Simulation summary

Within r²SCAN, Ga5InSr5 [P-6m2, no. 187] is found to have an elastic constant C11 of 61.2 GPa, an elastic constant C12 of 19.3 GPa, an elastic constant C13 of 24.9 GPa, an elastic constant C33 of 69.5 GPa and an elastic constant C44 of 20.1 GPa.